{"compound": "low-cristobalite SiO2(101) carrying 4.9 single (Q³) SiOH groups per 100 Å²", "system": "reaction O-Ta(NMe2)4* + H2S → O-Ta(NMe2)3(SH)* + HNMe2 (co-reactant's ligand exchange; following O-H* + Ta(NMe2)5 → O-Ta(NMe2)4* + HNMe2; the grafted Ta is bonded to one O of the surface), 1.63 nm² cell", "method": "HSE06-D3(BJ)//r2SCAN+rVV10", "energy of the slab's lowest unoccupied state relative to the vacuum level after reaction and removal of any gas-phase product [eV]": -1.41}